r²SCAN run on SrB6 [Pm-3m], (211) surface finished: surface energy = 2.40 J m-2
r2SCAN+rVV10 run on Ag2ZnSnS4 [I-42m] finished: volumetric mass density = 4.86 g cm⁻³, E_hull (compound itself excluded from the hull) = 27 meV per atom, cohesive energy = 3.44 eV per atom [experiment: Ag2ZnSnS4 (pirquitasite, I-4): density 4.822 g/cm³ (calculated from X-ray cell, X-ray diffraction)]
HSE run on BiAuO2 [P2_1/m] finished: computed minimum direct energy gap = 2.45 eV, computed band gap with SOC = 1.59 eV
r2SCAN+rVV10 run on Ba4TiP4 [P-43n] finished: volumetric mass density = 4.19 g cm⁻³, E_hull (compound itself excluded from the hull) = -26 meV per atom, cohesive energy = 4.43 eV per atom
r2SCAN+rVV10 run on ZnBe2Te3 [Cc], (010) surface plane finished: electron affinity χ from a semilocal functional = 3.09 eV, VBM depth below vacuum (semi-local functional) = 5.42 eV
r2SCAN+rVV10 run on sulvanite-type Cu3TaTe4, neutral Cu monovacancy (V(Cu)), Cu-rich growth conditions finished: ΔEf = 0.16 eV
HSE run on SrNdAlO4 [I4mm] finished: volumetric mass density = 6.24 g cm⁻³, E_hull (compound itself excluded from the hull) = 0 meV per atom
r²SCAN run on Sc3InS6 [R3], neutral S monovacancy (V(S)) finished: total magnetic moment difference (cell with one vacancy minus perfect cell) = 0.00 μB